Simulation summary

GGA-PBEsol predicts that Bi$_2$SrV [#139] has an enthalpy of formation of -0.23 eV per atom.

GGA-PBEsol gives ZnSnN2 [R3m] (remark: doubtful: it includes the strain energy of another functional's geometry) an enthalpy of formation of 0.04 eV per atom.

GGA-PBE gives Ca$_3$Cu$_2$NiSn$_3$ [#44] an enthalpy of formation of -0.47 eV per atom.

r²SCAN gives K$_6$MnO$_4$ [#186] (remark: doubtful: it includes the strain energy of another functional's geometry) an enthalpy of formation of -1.37 eV per atom.

MACE-MPA-0 (machine-learned potential) predicts that Co$_3$Cu$_2$Ni$_3$ [#99] has an enthalpy of formation of 0.08 eV per atom.

GGA-PBE gives GaNiTb [#62] an enthalpy of formation of -0.63 eV per atom.

DFT-LDA gives clausthalite (PbSe) an enthalpy of formation of -0.53 eV per atom. In experiments on it, the formation enthalpy is -103.2 kJ/mol, or -0.53472 eV/atom (clausthalite, 298 K).

DFT-LDA gives Ag$_2$AlGaO$_4$ [#12] (remark: doubtful: it includes the strain energy of another functional's geometry) an enthalpy of formation of -1.76 eV per atom.

GGA-PBEsol predicts that W2N [I41/amd] has an enthalpy of formation of -0.24 eV per atom. In the lab, W2N (Fm-3m) shows a formation enthalpy of -17.2 kcal/mol (298 K).

GGA-PBEsol gives In2GaAlS6 [No. 146] an enthalpy of formation of -0.68 eV per atom.

PET-OMat-S (machine-learned potential) gives NaTiNBr [R3m] an enthalpy of formation of -1.03 eV per atom.

PBE+U predicts that KBaCoO3 [Cmce] has an enthalpy of formation of -2.06 eV per atom.

AM05 predicts that As$_3$CuHg$_4$ [#187] (remark: doubtful: it includes the strain energy of another functional's geometry) has an enthalpy of formation of 0.21 eV per atom.

AM05 gives MnP-type AsFe (remark: not the ground state; doubtful: it includes the strain energy of another functional's geometry) an enthalpy of formation of -0.22 eV per atom. In the lab, it shows a formation enthalpy of -43.51 kJ/mol (westerveldite, 298.15 K).

r²SCAN gives AlRuTaTi [#99] an enthalpy of formation of -0.36 eV per atom.

GGA-PBE gives Ni3Cu3Al2 [R-3m] an enthalpy of formation of -0.29 eV per atom.

GGA-PBEsol predicts that La2NiSiO6 [P4/mmm] (remark: not the ground state) has an enthalpy of formation of -2.73 eV per atom.

LAK gives ordered Sc$_{0.5}$In$_{0.5}$N [#166] an enthalpy of formation of -1.01 eV per atom.

RPBE gives CuGe$_2$Ir [#58] an enthalpy of formation of -0.14 eV per atom.

DFT-LDA gives ordered Sc$_{0.8}$Ga$_{0.2}$N [#160] an enthalpy of formation of -1.88 eV per atom.

rev-vdW-DF2 gives Al$_3$N$_8$Ta$_3$ [#6] (remark: doubtful: it includes the strain energy of another functional's geometry) an enthalpy of formation of -1.30 eV per atom.

r²SCAN gives CNTi$_2$ [#8] an enthalpy of formation of -1.55 eV per atom.

GGA-PBE predicts that NbO$_6$SbSn$_2$ [#25] (remark: doubtful: it includes the strain energy of another functional's geometry) has an enthalpy of formation of -1.52 eV per atom.

r²SCAN predicts that Ta2W2S5Se3 [Cm] (remark: doubtful: it includes the strain energy of another functional's geometry) has an enthalpy of formation of -0.92 eV per atom.

PET-OMat-S (machine-learned potential) predicts that PdSb$_2$ [#15] has an enthalpy of formation of -0.20 eV per atom.

DFT-LDA predicts that ordered PbS$_{0.5}$Se$_{0.5}$ [#38] (remark: doubtful: it includes the strain energy of another functional's geometry) has an enthalpy of formation of -0.51 eV per atom.

PET-MAD-S 1.6 (machine-learned potential) gives CdCuF$_3$ [#10] an enthalpy of formation of -1.85 eV per atom.

PET-OMAD-S (machine-learned potential) gives ordered Hf$_{0.5}$Ti$_{0.5}$C [#123] an enthalpy of formation of -0.90 eV per atom.

PBE+U predicts that F$_6$MgMnRb [#74] has an enthalpy of formation of -3.25 eV per atom.

GGA-PBEsol gives BiLiO$_2$ [#166] an enthalpy of formation of -1.34 eV per atom.

MACE-MPA-0 (machine-learned potential) predicts that LaS$_3$Y [#156] has an enthalpy of formation of -2.05 eV per atom.

MACE-MPA-0 (machine-learned potential) gives InPbS [#166] (remark: doubtful: it includes the strain energy of another functional's geometry) an enthalpy of formation of -0.22 eV per atom.